DFT results

## gas-phase dissociative ionization e⁻ + SiH2(SMe) → SiH2⁺ + SMe + 2 e⁻
PBE0-D3(BJ)//ωB97X-D3(BJ) results
remark: not checked against measurements
thermodynamic threshold (T = 0 K): 11.85 eV

## process e⁻ + TaF5(C2H4) → TaF5⁻ + C2H4 (DEA, gas phase)
ωB97M-V//ωB97X-D3(BJ) results
remark: not checked against measurements
thermodynamic threshold (T = 0 K): -0.74 eV

## SeF2 + O⁺ + 2e⁻ channel in the electron ionization of gas-phase SeOF2
r2SCAN-D4//ωB97X-D3(BJ) results
remark: not checked against measurements
thermodynamic threshold (T = 0 K): 18.45 eV

## the gas-phase ion-pair formation e⁻ + SiH2(NMe2)2 → SiH2(NMe2)⁺ + NMe2⁻ + e⁻
CCSD(T)//ωB97X-D3(BJ) results
remark: not checked against measurements
thermodynamic threshold (T = 0 K): 9.73 eV

## the gas-phase dissociative electron attachment e⁻ + AlCl2(NMe2) → AlCl(NMe2) + Cl⁻
ωB97M-V//ωB97X-D3(BJ) results
remark: not checked against measurements
thermodynamic threshold (T = 0 K): 1.61 eV

## the gas-phase dissociative ionization e⁻ + GeCl(OH) → Ge(OH)⁺ + Cl + 2 e⁻
r2SCAN-D4//ωB97X-D3(BJ) results
remark: not checked against measurements
thermodynamic threshold (T = 0 K): 11.30 eV

## gas-phase electron-impact dissociative ionization HfF4(PH3) + e⁻ → PH3⁺ + HfF4 + 2e⁻
ωB97M-V//ωB97X-D3(BJ) results
remark: not checked against measurements
thermodynamic threshold (T = 0 K): 10.23 eV

## gas-phase dissociative electron attachment e⁻ + P(tBu)Cl2 → P(tBu)Cl + Cl⁻
B2GP-PLYP-D3(BJ)//ωB97X-D3(BJ) results
remark: not checked against measurements
thermodynamic threshold (T = 0 K): -0.10 eV

## electron-attachment-induced cleavage of vapor-phase ReO2Cl into neutral ReO2 and the atomic chlorine anion
ωB97M-V//ωB97X-D3(BJ) results
remark: not checked against measurements
thermodynamic threshold (T = 0 K): 1.20 eV

## gas-phase dissociative ionization e⁻ + InMe2(SH) → InMe2⁺ + SH + 2 e⁻
ωB97M-V//ωB97X-D3(BJ) results
remark: not checked against measurements
thermodynamic threshold (T = 0 K): 9.24 eV

## gas-phase dissociative ionization e⁻ + AsH2(tBu) → AsH(tBu) + H⁺ + 2 e⁻
PBE0-D3(BJ)//ωB97X-D3(BJ) results
remark: not checked against measurements
thermodynamic threshold (T = 0 K): 16.65 eV

## gas-phase dissociative electron attachment e⁻ + InH(OtBu) → In(OtBu)⁻ + H
r2SCAN-D4//ωB97X-D3(BJ) results
remark: not checked against measurements
thermodynamic threshold (T = 0 K): 0.73 eV

## gas-phase dissociative electron attachment e⁻ + Ta(NEtMe)2 → Ta(NEtMe)⁻ + NEtMe
B2GP-PLYP-D3(BJ)//ωB97X-D3(BJ) results
remark: not checked against measurements
thermodynamic threshold (T = 0 K): 4.03 eV

## dissociative attachment process e + WBr5 → Br + WBr4⁻ in the gas phase
ωB97M-V//ωB97X-D3(BJ) results
remark: not checked against measurements
thermodynamic threshold (T = 0 K): -0.66 eV

## gas-phase dissociative ionization e⁻ + BCl2(NMe2) → BCl2 + NMe2⁺ + 2 e⁻
r2SCAN-D4//ωB97X-D3(BJ) results
remark: not checked against measurements; a ground state's spin is unsure; the ion is taken intact, though it has a lower isomer
thermodynamic threshold (T = 0 K): 13.57 eV

## the gas-phase dissociative electron attachment e⁻ + Ta(OMe)2 → Ta(OMe)⁻ + OCH3
PBE0-D3(BJ)//ωB97X-D3(BJ) results
remark: not checked against measurements; a ground state's spin is unsure
thermodynamic threshold (T = 0 K): 4.84 eV

## gas-phase dissociative electron attachment e⁻ + B(OMe)3 → B(OMe)2 + OCH3⁻
CCSD(T)//ωB97X-D3(BJ) results
remark: not checked against measurements
thermodynamic threshold (T = 0 K): 4.29 eV

## gas-phase dissociative ionization e⁻ + W(iPr)Cl5 → W(iPr)Cl4⁺ + Cl + 2 e⁻
r2SCAN-D4//ωB97X-D3(BJ) results
remark: not checked against measurements; a ground state's spin is unsure
thermodynamic threshold (T = 0 K): 9.87 eV

## gas-phase dissociative electron attachment e⁻ + ZrCl2(OEt) → ZrCl2⁻ + OEt
B2GP-PLYP-D3(BJ)//ωB97X-D3(BJ) results
remark: not checked against measurements; a structure keeps a stray imaginary mode
thermodynamic threshold (T = 0 K): 3.91 eV

## gas-phase ion-pair formation e⁻ + SiMe2(tBu) → SiMe(tBu)⁺ + CH3⁻ + e⁻
PBE0-D3(BJ)//ωB97X-D3(BJ) results
remark: not checked against measurements
thermodynamic threshold (T = 0 K): 10.10 eV

## the gas-phase dissociative ionization e⁻ + Ir(C2H4)(CO) → Ir(C2H4) + CO⁺ + 2 e⁻
r2SCAN-D4//ωB97X-D3(BJ) results
remark: not checked against measurements
thermodynamic threshold (T = 0 K): 16.54 eV

## the gas-phase dissociative electron attachment e⁻ + HfF3(NMe2) → HfF2(NMe2)⁻ + F
r2SCAN-D4//ωB97X-D3(BJ) results
remark: not checked against measurements
thermodynamic threshold (T = 0 K): 6.26 eV

## the gas-phase dissociative ionization e⁻ + SnMe2(OMe)2 → SnMe2(OMe)⁺ + OCH3 + 2 e⁻
r2SCAN-D4//ωB97X-D3(BJ) results
remark: not checked against measurements
thermodynamic threshold (T = 0 K): 9.77 eV

## gas-phase dissociative ionization e⁻ + AlMe2(tBu) → AlMe2⁺ + tBu + 2 e⁻
ωB97M-V//ωB97X-D3(BJ) results
remark: not checked against measurements
thermodynamic threshold (T = 0 K): 9.03 eV

## the gas-phase dissociative ionization e⁻ + SiH3(NEt2) → SiH3⁺ + NEt2 + 2 e⁻
CCSD(T)//ωB97X-D3(BJ) results
remark: not checked against measurements
thermodynamic threshold (T = 0 K): 11.88 eV

## gas-phase dissociative ionization e⁻ + AlMe2I → AlMe2⁺ + I + 2 e⁻
B2GP-PLYP-D3(BJ)//ωB97X-D3(BJ) results
remark: not checked against measurements
thermodynamic threshold (T = 0 K): 9.87 eV

## electron-induced dipolar dissociation of gaseous CoBr(CO)3 into Br⁻ and Co(CO)3⁺
r2SCAN-D4//ωB97X-D3(BJ) results
remark: not checked against measurements; a ground state's spin is unsure
thermodynamic threshold (T = 0 K): 7.36 eV

## the gas-phase dissociative electron attachment e⁻ + Fe(OH)(Me-amd) → Fe(OH)⁻ + Me-amd, Me-amd: N,N'-dimethylacetamidinato
PBE0-D3(BJ)//ωB97X-D3(BJ) results
remark: not checked against measurements
thermodynamic threshold (T = 0 K): 2.85 eV

## the gas-phase dissociative electron attachment e⁻ + ZnCl(NEt2) → ZnCl⁻ + NEt2
PBE0-D3(BJ)//ωB97X-D3(BJ) results
remark: not checked against measurements
thermodynamic threshold (T = 0 K): 0.76 eV

## neutral pyridine loss from gaseous BF3(py) upon electron attachment to give BF3⁻, py: pyridine
PBE0-D3(BJ)//ωB97X-D3(BJ) results
remark: not checked against measurements
thermodynamic threshold (T = 0 K): 1.46 eV

## the gas-phase ion-pair formation e⁻ + SbOBr3 → SbBr3⁺ + O⁻ + e⁻
r2SCAN-D4//ωB97X-D3(BJ) results
remark: not checked against measurements
thermodynamic threshold (T = 0 K): 10.55 eV

## gas-phase dissociative ionization e⁻ + GeHMeCl2 → GeMeCl2⁺ + H + 2 e⁻
r2SCAN-D4//ωB97X-D3(BJ) results
remark: not checked against measurements
thermodynamic threshold (T = 0 K): 11.01 eV